DFT results

Zr2RuPtBi2 (I-42d), at 300 K
functional: r2SCAN meta-GGA
frequency below which heat is carried (50%): 47 cm-1
frequency below which heat is carried (90%): 90 cm-1